Sc5Te4 [I4/m], (110) facet, outermost layer Te, subsurface Sc | r2SCAN+rVV10 | surface energy 0.50 J/m²
Sc4Pd3Cu [P4/mmm], (100) facet, outermost layer a half layer of Sc, subsurface Pd3Cu | r²SCAN | surface energy 1.82 J/m²
Nb2(PO4)3 [C2/c], (001) facet, outermost layer NbO2, subsurface O | r²SCAN | surface energy 1.32 J/m²
CaV3O8 [C2/m], (101) surface, ending in O over O and 2 O | r2SCAN+U | surface energy 0.49 J/m²
TaNi2Te3 [P2_1/m], (20-1) facet, outermost layer Te, subsurface Te, Ni, TaTe and Ni | r2SCAN+rVV10 | surface energy 0.39 J/m²
Sc5SiS5 [C2/m], (001) surface, ending in half a plane of S over ScS | r²SCAN | surface energy 0.86 J/m²
LaSn2 [Cmmm], (001) facet, outermost layer a half layer of La2Sn, subsurface 3 Sn | r²SCAN | surface energy 1.00 J/m²
Na2PdF4 [P2_1/c], (11-1) facet, outermost layer F, subsurface F and F | r²SCAN | surface energy 0.32 J/m²
La6Bi2Sb3Se [C2/m], (001) facet, outermost layer a half layer of Se, subsurface La | r2SCAN+rVV10 | surface energy 1.21 J/m²
NiSnTeO6 [P-31c], (10-10) facet, outermost layer NiO2 (out of NiTeO4), subsurface TeO2 (out of NiTeO4) and Sn2O4 | r2SCAN+U | surface energy 1.42 J/m²
tetragonal tungsten bronze Ba3Nb5O15, (101) facet, outermost layer O (out of NbO2), subsurface Nb (out of NbO2), 2 O (out of NbO2), BaO2, NbO (out of NbO2), BaNbO3 and NbO2 | r²SCAN | surface energy 1.03 J/m²
ammonium heptafluoroprotactinate [P2_1/c], (001) facet, outermost layer a half layer of H, subsurface H | r2SCAN+rVV10 | surface energy 0.35 J/m²
Au2Sb3Xe2F19 [P-1], (01-1) facet, outermost layer a half layer of F, subsurface F, a half layer of F and Sb | r2SCAN+rVV10 | surface energy 0.15 J/m²
ZnGeAsP [Cc], (010) facet, outermost layer ZnGeAsP, subsurface ZnGeAsP | r²SCAN | surface energy 0.81 J/m²
hexagonal perovskite rubidium nickel chloride, (11-20) facet, outermost layer Cl, subsurface RbNiCl | r2SCAN+U | surface energy 0.21 J/m²
La3Ag [P4/mmm], (102) surface, ending in La over LaAg | r²SCAN | surface energy 0.69 J/m²